[LDA] ordered W0.5Mo0.5Te2 (P-3m1), vanadium incorporated on the molybdenum sublattice, sublattice concentration 1/6 (remark: doubtful: the moment doesn't fit the electron count, so bands are partly filled on this k-mesh): net magnetic moment of the simulation cell (spin only) = 0.565 μB, maximum site-projected spin moment = 0.292 μB